| compound | symmetry | case | functional | N(E) within ~0.2 eV of EF [states/eV per atom] | energy relative to the unstrained structure [meV/atom] | stress in shear [GPa] |
|---|---|---|---|---|---|---|
| trigonal Ga3PSb2 | #156 | sheared by +3% between the [0001] and [11-20] axes | DFT-PBEsol | 0.051 | 2.250 | 0.936 |